At the DFT-PBE level, B2 RuSi shows an average DOS within approximately ±0.2 eV of the Fermi level of 0.128 states/eV per atom.
At the PW91 level, C2 Mn6 Sn1 Zn1 in P4/mmm (+3.6% uniaxial strain along [100]) shows an average DOS within approximately ±0.2 eV of the Fermi level of 0.918 states/eV per atom, a DOS spin polarization near E_F of -35.14 % and a largest local magnetic moment (spin contribution) of 1.691 Bohr magnetons.
According to DFT-PBEsol, Bi2 Cu2 Zr1 in P3̄m1 has an average DOS within approximately ±0.2 eV of the Fermi level of 0.418 states/eV per atom.
According to LAK, Ta2VN3 in P-6 (on the lattice of Ta2NbN3) has an average DOS within approximately ±0.2 eV of the Fermi level of 0.181 states/eV per atom.
According to DFT-r2SCAN, Co4 Cu1 Ni3 in Pmmm (at 2 GPa) has an average DOS within approximately ±0.2 eV of the Fermi level of 0.686 states/eV per atom, a DOS spin polarization near E_F of -60.06 % and a largest local magnetic moment (spin contribution) of 1.931 Bohr magnetons.
According to RPBE, a sheet of NdLaBr4 (+3% biaxial strain in its plane) has an average DOS within approximately ±0.2 eV of the Fermi level of 0.286 states/eV per atom, a DOS spin polarization near E_F of 59.62 % and a largest local magnetic moment (spin contribution) of 4.105 Bohr magnetons.
According to r2SCAN+rVV10, Co1 Fe1 Ni1 in Imm2 (+3% biaxial strain in the (001) plane) has an average DOS within approximately ±0.2 eV of the Fermi level of 0.954 states/eV per atom, a mean Fermi velocity ⟨v_F⟩ of 2.901 10⁵ m/s, a DOS spin polarization near E_F of -70.98 % and a largest local magnetic moment (spin contribution) of 2.944 Bohr magnetons.
According to DFT-PBE, D022 VPd₃ (+2.4% biaxial strain in the (001) plane) has an average DOS within approximately ±0.2 eV of the Fermi level of 0.845 states/eV per atom, a mean Fermi velocity ⟨v_F⟩ of 2.817 10⁵ m/s, a DOS spin polarization near E_F of 34.22 % and a largest local magnetic moment (spin contribution) of 0.553 Bohr magnetons.
According to DFT (LDA), In2Ag3Sn2 in C2/m (+1.5% shear strain between [100] and [010]) has an average DOS within approximately ±0.2 eV of the Fermi level of 0.350 states/eV per atom.
According to DFT-PBE, Mn2PdZn in P4/mmm (on the lattice of Mn2AuZn) has an average DOS within approximately ±0.2 eV of the Fermi level of 0.595 states/eV per atom, a mean Fermi velocity ⟨v_F⟩ of 4.969 10⁵ m/s, a DOS spin polarization near E_F of -37.23 % and a largest local magnetic moment (spin contribution) of 3.653 Bohr magnetons.
According to r2SCAN+rVV10, SbVS4 in P-6m2 has an average DOS within approximately ±0.2 eV of the Fermi level of 0.306 states/eV per atom, a DOS spin polarization near E_F of 18.21 % and a largest local magnetic moment (spin contribution) of 1.133 Bohr magnetons.
At the DFT-PBE level, TiWO5 in Amm2 shows an average DOS within approximately ±0.2 eV of the Fermi level of 0.088 states/eV per atom.
According to DFT-PBE, fcc Cs has an average DOS within approximately ±0.2 eV of the Fermi level of 1.244 states/eV per atom, a mean Fermi velocity ⟨v_F⟩ of 5.549 10⁵ m/s and a ΔE vs. BCC of 0.00 meV atom⁻¹.
At the DFT-PBEsol level, Co1 Ni2 Pt1 Si4 in Pm shows an average DOS within approximately ±0.2 eV of the Fermi level of 0.277 states/eV per atom.
According to DFT-PBE, Cs1 Ga1 Se1 Te1 in Pmm2 has an average DOS within approximately ±0.2 eV of the Fermi level of 0.127 states/eV per atom.
At the WC level, layered LiNiO₂ in R3̄m shows an average DOS within approximately ±0.2 eV of the Fermi level of 0.609 states/eV per atom, a mean Fermi velocity ⟨v_F⟩ of 1.592 10⁵ m/s, a DOS spin polarization near E_F of 99.98 % and a largest local magnetic moment (spin contribution) of 0.780 Bohr magnetons.